Computed values

| formula | symmetry | method | remark | result |
|---|---|---|---|---|
| Co3AgC | Pm-3m | MACE-MPA-0 (machine-learned potential) | - | lowest ω_opt(Γ) (< 0 if imaginary) 102.3 cm⁻¹ |
| CsRbH2S2 | Pm | HSE | doubtful: the differences between the cells may be largely numerical noise or rounding; without LO-TO splitting | ω_max(Γ) 2684 cm⁻¹ |